Computed values

Si(111), with one H on each top Si atom, etch step (*Si)SiCl3 + H2O(g) → *SiH + SiCl3(OH)(g) (H2O breaking the last Si-Si back bond), 1.15 nm² cell
functional: HSE06-D3(BJ)//r²SCAN+rVV10 with a ωB97M-V cluster correction
remark: not checked against measurements
adsorption energy of the pre-reaction complex (negative if exothermic): -0.18 eV
E(separated products) − E(separated reactants): -0.55 eV
final-state energy relative to the separated reactants (products still adsorbed): -0.92 eV
E_des of the gaseous product: 0.36 eV